Compound  Space group  Theory  Remark  Result
RuO3  No. 14  r²SCAN+rVV10  the magnetic order is undecided  maximum local magnetic moment 0.06 μ_B; magnetization 0.02 T; modulus of the electron spin polarization P(EF) 10 %
Cu2NbO3  No. 7  r2SCAN  the magnetic order is undecided  maximum local magnetic moment 0.65 μ_B; magnetization 0.05 T; modulus of the electron spin polarization P(EF) 57 %; energy gain of the FM state over the most stable alternative spin configuration 1 meV per magnetic atom
ZrNbCo4Sn2  No. 123  r²SCAN+rVV10  -  maximum local magnetic moment 1.37 μ_B; magnetization 0.49 T; modulus of the electron spin polarization P(EF) 100 %; energy gain of the FM state over the most stable alternative spin configuration 146 meV per magnetic atom
Cr3BC  No. 63  r2SCAN  -  maximum local magnetic moment 1.04 μ_B; magnetization 0.00 T; modulus of the electron spin polarization P(EF) 0.00 %; energy gain of the FM state over the most stable alternative spin configuration -34 meV per magnetic atom
Sc2WMn6  No. 141  PBEsol  -  maximum local magnetic moment 0.66 μ_B; magnetization 0.36 T; modulus of the electron spin polarization P(EF) 33 %; energy gain of the FM state over the most stable alternative spin configuration 9 meV per magnetic atom
Cs3MgCo2FeO8  P-4  HSE06  -  maximum local magnetic moment 3.62 μ_B; magnetization 0.00 T; energy gain of the FM state over the most stable alternative spin configuration -319 meV per magnetic atom
Ba2YbF6  No. 64  r2SCAN  -  maximum local magnetic moment 0.13 μ_B
Mg4V4Cr5Cu4Zn3Sn4  No. 12  r2SCAN  -  maximum local magnetic moment 3.39 μ_B; magnetization 0.00 T; modulus of the electron spin polarization P(EF) 0.00 %
BaNi2TiO6  No. 2  r²SCAN+U  the magnetic order is undecided  maximum local magnetic moment 1.66 μ_B; magnetization 0.05 T; energy gain of the FM state over the most stable alternative spin configuration -47 meV per magnetic atom
LaCo2AlO5  No. 143  r²SCAN+U  -  maximum local magnetic moment 2.44 μ_B; magnetization 0.00 T; energy gain of the FM state over the most stable alternative spin configuration -73 meV per magnetic atom
GaMo3N5  No. 8  r2SCAN  the magnetic order is undecided  maximum local magnetic moment 0.11 μ_B; magnetization 0.00 T; modulus of the electron spin polarization P(EF) 45 %
Gd2IrO5  C2/m  r²SCAN+rVV10  the magnetic order is undecided  maximum local magnetic moment 6.86 μ_B; magnetization 0.00 T; modulus of the electron spin polarization P(EF) 0.00 %; energy gain of the FM state over the most stable alternative spin configuration -5 meV per magnetic atom
BiTiOsO6  P1  HSE06  -  maximum local magnetic moment 1.24 μ_B; magnetization 0.00 T; energy gain of the FM state over the most stable alternative spin configuration -22.7 meV per magnetic atom
NiPd2Cu  No. 123  r2SCAN  -  maximum local magnetic moment 1.04 μ_B; magnetization 0.31 T; modulus of the electron spin polarization P(EF) 63 %; energy gain of the FM state over the most stable alternative spin configuration 6 meV per magnetic atom
Sr3RuO5  No. 194  r2SCAN  the magnetic order is undecided  maximum local magnetic moment 0.31 μ_B; magnetization 0.05 T; modulus of the electron spin polarization P(EF) 22 %; energy gain of the FM state over the most stable alternative spin configuration 0.0 meV per magnetic atom
Cs4MnCl6  No. 167  r²SCAN+U+rVV10  the magnetic order is undecided  maximum local magnetic moment 4.53 μ_B; magnetization 0.00 T; energy gain of the FM state over the most stable alternative spin configuration 0.0 meV per magnetic atom